First-principles data

GGA-PBEsol predicts that triclinic LuGaB₂O₅N in P1, No. 1 (middle one of the dopant pairs) has a net magnetic moment of the simulation cell (spin only) of 2 μB, a largest on-site spin moment of 0.472 μB and a pair association energy (negative favors association) of 0.021 eV.
r²SCAN gives monoclinic KRhSeS in C2/m, No. 12 a K0 of 64 GPa.